Computed values

Q: What does optB86b-vdW give for the (101) surface plane of Ti$_4$GeSi (P4/mcc, no. 124) (film 9.6 angstroms in thickness)?
A: The density of states N(E) averaged over approximately E$_F$ ± 0.2 eV is 0.884 states/eV per atom.

Q: What does optB86b-vdW give for a (10-10) thin film of Mg$_6$La$_2$Ge$_3$ (about 7 Å thick, orientation given in the ordered crystal's axes, with tin in place of the outermost germanium)?
A: The work function is 3.9 eV.

Task: estimate the DFT-PBEsol result for Ir$_2$AuZn$_3$ (P4/mmm, no. 123).
Answer: density of states N(E) averaged over approximately E$_F$ ± 0.2 eV 0.297 states/eV per atom, Voigt–Reuss–Hill shear modulus 67.53 GPa, Young's modulus (Voigt–Reuss–Hill average) 181.9 GPa, elastic stiffness coefficient c$_{11}$ 239.6 GPa, elastic stiffness coefficient c$_{12}$ 185.3 GPa and elastic stiffness coefficient c$_{13}$ 162.9 GPa

Task: estimate the PET-MAD-S 1.6 (machine-learned potential) result for La$_6$AlTe$_2$ (P-62m, no. 189) (remark: without LO-TO splitting).
Answer: ω$_{max}$(Γ) 258 cm-1